Simulation summary

Calculations on the O–N complex (O$_{C}$–N$_{C}$) in C (Fd-3m, No. 227) (charge 0, spin 1/2, about Cs symmetry, nucleus: C with 3 C at 1.47 to 1.49 Å, with the most spin) with DD-PBE0 on HSE06 geometries yield an isotropic ¹³C hyperfine coupling constant of 164 MHz, an axial component b of the carbon-13 hyperfine tensor (A∥ = a + 2b) of 76.1 MHz and an atomic spin population (Voronoi partitioning) of 0.639 electrons.